Simulation summary

Calculations on GeSiTa2V2 in P4mm with DFT-PBEsol yield a density of states within about 0.2 eV of the Fermi level of 0.539 states/eV per atom, a Drude plasma energy (mean over directions) of 3.783 eV, a Drude plasma energy (in the basal plane) of 3.795 eV, a Drude plasma energy (along c) of 3.760 eV, a resistivity times mean free path, ρλ (mean over directions) of 14.72 10⁻¹⁶ Ω m² and a resistivity times mean free path, ρλ (in the basal plane) of 14.94 10⁻¹⁶ Ω m².
Calculations on HfS2Se2Te2Zr2 in Cm ((001)-plane biaxial strain: +1.2%) with DFT (LDA) yield a density of states within about 0.2 eV of the Fermi level of 0.153 states/eV per atom.
Calculations on MoN4Ti2Zr in P-6m2 with r2SCAN+SOC yield a density of states within about 0.2 eV of the Fermi level of 0.729 states/eV per atom.
Calculations on AgLu2Pt in P4/mmm with SCAN yield a density of states within about 0.2 eV of the Fermi level of 0.507 states/eV per atom and a mean Fermi velocity of 7.202 10⁵ m/s.
With DFT-r2SCAN, we obtain for F6Li2NaZn in I4/m (remark: doubtful: the average over energy may be far from the value at the Fermi level itself, and can even change the other way) a density of states within about 0.2 eV of the Fermi level of 0.860 states/eV per atom.
With DFT-PBEsol, we obtain for MgNbCu4 in F-43m a density of states within about 0.2 eV of the Fermi level of 0.807 states/eV per atom.
Calculations on 1T-Se2V (+1.6% biaxial (0001) strain at constant perpendicular cell length) with SCAN yield a density of states within about 0.2 eV of the Fermi level of 0.536 states/eV per atom, a mean Fermi velocity of 1.855 10⁵ m/s, a spin polarisation near the Fermi level of 84.59 % and a largest spin moment on one atom of 1.381 μB.
Calculations on TaCoPtZn in I-4m2 with DFT-PBEsol yield a density of states within about 0.2 eV of the Fermi level of 0.409 states/eV per atom, a mean Fermi velocity of 2.444 10⁵ m/s, a shear modulus (Hill average) of 70.51 GPa, a Young's modulus (Hill average) of 192.4 GPa, an elastic constant C11 of 265.2 GPa and an elastic constant C12 of 231.1 GPa.
Calculations on YNiSi2 in R-3m with DFT-PBEsol yield a density of states within about 0.2 eV of the Fermi level of 0.323 states/eV per atom, a mean Fermi velocity of 6.136 10⁵ m/s, a Drude plasma energy (mean over directions) of 4.674 eV, a Drude plasma energy (in the basal plane) of 4.848 eV, a Drude plasma energy (along c) of 4.306 eV and a resistivity times mean free path, ρλ (mean over directions) of 14.66 10⁻¹⁶ Ω m².
Calculations on A15 PtTi3 (1.5 GPa) with mBEEF yield a density of states within about 0.2 eV of the Fermi level of 1.170 states/eV per atom.
Calculations on TiTa4 in R-3m (-3.6% biaxial strain in the (0001) plane) with mBEEF yield a density of states within about 0.2 eV of the Fermi level of 1.522 states/eV per atom, an energy relative to the unstrained cell of 37.36 meV/atom and a mean in-plane stress, positive in tension of -9.247 GPa.
Calculations on β-MoB in Cmcm (+1.6% biaxial strain in the (001) plane) with HLE17 yield a density of states within about 0.2 eV of the Fermi level of 0.518 states/eV per atom and a mean Fermi velocity of 5.099 10⁵ m/s.
With DFT-PBEsol, we obtain for NbVAu8 in Cmmm a density of states within about 0.2 eV of the Fermi level of 0.547 states/eV per atom and a largest spin moment on one atom of 0.000 μB.
With r2SCAN+SOC, we obtain for MgAg2SbS4 in I-42m a density of states within about 0.2 eV of the Fermi level of 0.377 states/eV per atom.
Calculations on Ga3Ge2Ti3Zn in P-62m (at the lattice parameters of Sc3ZnGa3Ge2) with DFT (LDA) yield a density of states within about 0.2 eV of the Fermi level of 0.843 states/eV per atom.
With DFT-r2SCAN, we obtain for Al4AsS3 in I4/mmm (uniaxially strained by +1.2% along [001]) a density of states within about 0.2 eV of the Fermi level of 0.318 states/eV per atom, an energy relative to the unstrained cell of 0.889 meV/atom and a uniaxial stress, positive in tension of 1.280 GPa.
Calculations on IrO2 in P42/mnm (+2% uniaxial strain along [100], other dimensions held) with revTPSS yield a density of states within about 0.2 eV of the Fermi level of 0.518 states/eV per atom, an energy relative to the unstrained cell of 3.752 meV/atom and a uniaxial stress, positive in tension of 6.129 GPa.
With DFT-r2SCAN, we obtain for BaAs2InS4 in I222 (on the lattice of BaAu2InS4) a density of states within about 0.2 eV of the Fermi level of 0.249 states/eV per atom.
Calculations on Ba2RuS6Sr in R-3 with PBEsol+SOC (remark: not the ground state) yield a density of states within about 0.2 eV of the Fermi level of 0.971 states/eV per atom, a largest spin moment on one atom of 1.180 μB and a largest orbital moment on one atom, in size of 0.009 μB.
With DFT-PBEsol, we obtain for Sr2Ag in Pnnm a density of states within about 0.2 eV of the Fermi level of 0.683 states/eV per atom, a shear modulus (Hill average) of 7.38 GPa, a Young's modulus (Hill average) of 19.61 GPa, a Poisson's ratio (Hill average) of 0.328, a longitudinal speed of sound in a polycrystal of 2.764 km/s and a transverse speed of sound in a polycrystal of 1.399 km/s.
With DFT-HSE06, we obtain for HfRh in Cmcm a density of states within about 0.2 eV of the Fermi level of 0.453 states/eV per atom and a mean Fermi velocity of 5.075 10⁵ m/s.
With DFT-r2SCAN, we obtain for Hf5Mo in Cmmm a density of states within about 0.2 eV of the Fermi level of 0.946 states/eV per atom.
Calculations on N2TiWZr2 in Amm2 with DFT (LDA) yield a density of states within about 0.2 eV of the Fermi level of 0.588 states/eV per atom.
Calculations on Ga2NiRh3 in P-3m1 with rMS-RPBEl yield a density of states within about 0.2 eV of the Fermi level of 0.500 states/eV per atom, a spin polarisation near the Fermi level of -46.62 % and a largest spin moment on one atom of 1.016 μB.
With DFT-PBEsol, we obtain for L12 Ir3Nb (2 GPa) a density of states within about 0.2 eV of the Fermi level of 0.390 states/eV per atom and a mean Fermi velocity of 6.113 10⁵ m/s.
With rMS-RPBEl, we obtain for AlO2V in R-3m (remark: doubtful: the cells may be in different spin or electronic states, so their differences needn't come from the stated change) a density of states within about 0.2 eV of the Fermi level of 0.583 states/eV per atom and a mean Fermi velocity of 2.747 10⁵ m/s.
With DFT-HSE06, we obtain for AlHfZr in P6_3/mmc a density of states within about 0.2 eV of the Fermi level of 0.716 states/eV per atom, a shear modulus (Hill average) of 63.41 GPa, a Young's modulus (Hill average) of 160.3 GPa, an elastic constant C11 of 200.0 GPa, an elastic constant C12 of 100.6 GPa and an elastic constant C13 of 54.63 GPa.
With DFT-HSE06, we obtain for GeMgV in P4/nmm (4 GPa) a density of states within about 0.2 eV of the Fermi level of 0.424 states/eV per atom.
With optB88-vdW, we obtain for CaPtPb2O6 in Cmmm (at 7.5 GPa) a density of states within about 0.2 eV of the Fermi level of 0.273 states/eV per atom.
Calculations on BaSrZn4 in P6/mmm with DFT-PBEsol yield a density of states within about 0.2 eV of the Fermi level of 0.787 states/eV per atom, a shear modulus (Hill average) of 9.93 GPa, a Young's modulus (Hill average) of 27.33 GPa, an elastic constant C11 of 63.79 GPa, an elastic constant C12 of 32.71 GPa and an elastic constant C13 of 27.44 GPa.
Calculations on Fe2In3 in P-3m1 with WC yield a density of states within about 0.2 eV of the Fermi level of 0.467 states/eV per atom, a spin polarisation near the Fermi level of -39.25 % and a largest spin moment on one atom of 2.236 μB.
Calculations on GeNi in P2_13 (at the lattice parameters of RhGe) with rMS-RPBEl (remark: doubtful: the average over energy may be far from the value at the Fermi level itself, and can even change the other way) yield a density of states within about 0.2 eV of the Fermi level of 0.486 states/eV per atom.